Calculated properties

formula & space group & system & theory & density of states within about 0.4 eV of the Fermi level [states/eV per atom] \\
\hline
MoNi$_5$ & F$\bar{4}$3m, No. 216 & Ti atom occupying a Mo lattice site, 1/4 substitution & DFT-LDA & 0.950 \\